Calculated properties

Compound; Space group; System; Theory; Remark; Computed band gap Eg [eV]
Mg6 O8 Sn1; Fm-3m, no. 225; -; TASK; -; 6.07
La6MnZnN2; I4/mmm; +2.4% biaxial strain in the (110) plane, other dimensions held; DFT-HSE06; -; 0.00
Al2BP3; Imm2; -; DFT-HSE06; -; 1.58
As1 B2 Bi3 In2; C2, no. 5; -; DFT-HSE06; doubtful; 0.20